Calculated properties

adsorbed SiFI2 on Si-terminated TaSi2(10-12) / rev-vdW-DF2 (remark: some starts fell apart, so it may be short-lived) / shortest bond from adsorbate Si to surface Ta: 2.56 Å / shortest bond from adsorbate I to surface Si: 3.10 Å / shortest bond from adsorbate I to surface Ta: 3.11 Å / F-Si bond length within the adsorbate: 1.62 Å / longest Si-I bond length within the adsorbate: 2.69 Å